- Li2ZrF6 (P-31m): r2SCAN electron DOS mass m_de 15 m_e, effective density of states for electrons at T = 300 K 1.5e+21 cm⁻³, spacing of the two lowest CBs 0.00 eV, valence-band hole effective mass 7.9 m_e, density of states effective mass of holes 23 m_e, effective density of states in the valence band at 300 K 2.8e+21 cm⁻³
- NaAgAl₂S₄ (I4̄2m, no. 121): r2SCAN electron DOS mass m_de 0.30 m_e, effective density of states for electrons at T = 300 K 4.1e+18 cm⁻³, spacing of the two lowest CBs 0.80 eV, valence-band hole effective mass 1.7 m_e, density of states effective mass of holes 7.4 m_e, effective density of states in the valence band at 300 K 5e+20 cm⁻³
- NdSe2 (P21/c): r2SCAN+rVV10 electron DOS mass m_de 0.38 m_e, effective density of states for electrons at T = 300 K 5.8e+18 cm⁻³, spacing of the two lowest CBs 0.89 eV, valence-band hole effective mass 0.19 m_e, density of states effective mass of holes 1.7 m_e, effective density of states in the valence band at 300 K 5.5e+19 cm⁻³
- RbCuH₂ (Fddd, no. 70): r2SCAN electron DOS mass m_de 0.74 m_e, effective density of states for electrons at T = 300 K 1.6e+19 cm⁻³, spacing of the two lowest CBs 0.84 eV, valence-band hole effective mass 1.3 m_e, density of states effective mass of holes 3.2 m_e, effective density of states in the valence band at 300 K 1.4e+20 cm⁻³